DFT results

crystal	symmetry	theory	result
Ni6S14Zr7	P3	DFT (r2SCAN)	magnetic moment per atom 0.00 Bohr magnetons per atom
Ag4HfSe6Ti	P3	r²SCAN+rVV10	calculated minimum vertical gap between the valence and conduction bands 0.82 eV